First-principles data

Compound & Symmetry & System & Theory & Remark & Formation energy [eV] \\
\hline
WPdNi6 & P4/mmm, #123 & neutral palladium vacancy, 32-atom supercell, elemental reference states & PET-OMat-S (machine-learned potential) & - & 1.47 \\
Pb7S3Se3Te & P1, #1 & neutral tellurium-on-selenium antisite defect (site 3 of 3), 28-atom supercell, elemental reference states & LDA & doubtful: it includes the strain energy of another functional's geometry & 0.23 \\
SrCuGe & P4/nmm, #129 & neutral strontium-on-copper antisite defect, 24-atom supercell, elemental reference states & r2SCAN+SOC & doubtful: it includes the strain energy of another functional's geometry & 1.93 \\
Au4GaSnSb2 & I4/mmm & neutral Ga vacancy, 32-atom cell, from the pure elements & PBEsol & - & 1.16 \\
YCuAs2 & C2/m, #12 & neutral copper-on-yttrium antisite defect, 32-atom supercell, elemental reference states & r2SCAN & - & 5.05 \\
Ni4AgAl5 & P4/mmm, #123 & neutral nickel-on-silver antisite defect, 40-atom supercell, elemental reference states & SevenNet-l3i5 (machine-learned potential) & - & -0.39 \\
Fr4AuCl3 & Cmmm, #65 & neutral gold vacancy, 32-atom supercell, elemental reference states & HSE06 & - & 0.69 \\
CdSiAs2 & P-4m2 & neutral Cd vacancy, 32-atom cell, from the pure elements & r2SCAN+SOC & doubtful: it includes the strain energy of another functional's geometry & 1.01 \\
AuInO2 & R-3m, #166 & neutral indium-on-gold antisite defect, 28-atom supercell, elemental reference states & PBEsol & - & -1.28 \\
Ca4AuAg2 & R-3m, #166 & neutral carbon interstitial, 28-atom supercell, elemental reference states & r2SCAN & - & 1.82 \\
Ti3W5 & C2/m, #12 & neutral tungsten-on-titanium antisite defect (next to 8 Ti and 6 W), 24-atom supercell, W-rich conditions & PET-MAD-S 1.6 (machine-learned potential) & - & -0.40 \\
Ca2MnSbO6 & C2/m, #12 & neutral calcium-on-antimony antisite defect, 40-atom supercell, elemental reference states & r2SCAN+rVV10 & not the ground state & -1.41 \\